Calculated properties

Al3Ag7Y2 [P2/m, no. 10] | DFT (r2SCAN) | compression modulus 97 GPa